Calculated properties

At the DFT (r2SCAN) level, the (210) surface of Co2MnAl (space group Fm-3m) shows a work function of 4.34 eV.